DFT results

We ran r2SCAN ΔSCF on r2SCAN+rVV10 geometries on a surface Si atom (bonded to 4 O, and to P of the adsorbate; 1.5 Å below the adsorbate-free surface's top heavy atom) beside intact adsorbed PH3 on dehydrated a-SiO2 surface carrying free OH groups (1.4 per nm²) alongside strained, exposed Si atoms (θ = 0.69 nm⁻²) (remark: its lab check passed, but had no case like this; one small patch, and a learned potential made the glass; the surface is metastable, as it has a lower form) and found that its BE(Si 2p3/2) relative to E_vac of the surface prior to adsorption (single-line experimental calibration) is 109.27 eV, its ΔEB(Si 2p3/2) relative to the substrate line is 0.45 eV, its ΔBE_initial(Si 2p3/2) vs. substrate peak is 0.85 eV and its final-state contribution to the Si 2p3/2 core-level shift relative to the substrate peak is -0.40 eV.

We ran RPBE ΔSCF on r2SCAN+rVV10 geometries on a surface Si atom (bonded to 3 Co, and to N of the adsorbate; 0.1 Å above the adsorbate-free surface's top heavy atom; one of 2 alike) beside intact adsorbed HfCp(NMe2)3 on Si-terminated bare CoSi2(111) surface (outermost trilayer Si-Co-Si) (θ = 0.91 nm⁻²) (remark: its lab check passed, but had no case like this) and found that its Si 2p3/2 binding energy (referenced to the Fermi level, calibrated to one measured line) is 99.48 eV and its ΔEB(Si 2p3/2) relative to the substrate line is -0.02 eV.

When a surface Si atom (bonded to 3 Si, and to O of the adsorbate; 0.4 Å below the adsorbate-free surface's top heavy atom) beside reacted Si(OEt)4 (split into C6H15O3Si (on Si) and C2H5O (on Si)) on unpassivated silicon (100) in the p(2×2) tilted-dimer structure (θ = 0.85 nm⁻²) is calculated with PBEsol ΔSCF on r2SCAN+rVV10 geometries (remark: its lab check passed, but had no case like this; other products may be lower), the BE(Si 2p3/2) relative to E_vac of the surface prior to adsorption (single-line experimental calibration) is 105.56 eV and the ΔEB(Si 2p3/2) relative to the substrate line is 1.22 eV.

We ran PBEsol ΔSCF on r2SCAN+rVV10 geometries on a surface Si atom (bonded to 4 Ni and Si, and to O of the adsorbate; 0.1 Å below the adsorbate-free surface's top heavy atom; one of 2 alike) beside intact adsorbed acetylacetone (enol) on bare Pnma-NiSi(010) (shortest cell edge along b) (θ = 0.89 nm⁻²) (remark: its lab check passed, but had no case like this; the thin slab distorts; the surface is metastable, as it has a lower form) and found that its Si 2p3/2 binding energy (referenced to the Fermi level, calibrated to one measured line) is 100.16 eV and its ΔEB(Si 2p3/2) relative to the substrate line is 0.40 eV.

We ran PBEsol ΔSCF on r2SCAN+rVV10 geometries on a Si atom (in C4H12NSi; bonded to 2 H and N, and to N of the surface) of the adsorbed product of the step N-H* + SiH2(NHtBu)2 → N-SiH2(NHtBu)* + tBuNH2 on β-Si3N4(0001) with 6.0 NH2 and 6.0 NH per nm² (coverage 0.67 per nm²) (remark: its lab check passed, but had no case like this; the product may have lower forms) and found that its BE(Si 2p3/2) relative to E_vac of the surface prior to adsorption (single-line experimental calibration) is 105.03 eV and its ΔEB(Si 2p3/2) relative to the substrate line is 0.48 eV.